Simulation summary

Task: estimate the r2SCAN+rVV10 result for a bilayer of α-In2Se3-type Al2Se3 (fourfold side down) on α-In2Se3-type Al2Se3 (fourfold side up) in AcBbA AbBcA stacking (anion positions in capital letters, lowest atomic plane first) (remark: not checked against measurements).
Answer: energy difference from the AcBbA BcCaB-stacked bilayer 64.53 meV per unit cell and interlayer separation measured between the facing planes of atoms 3.986 angstrom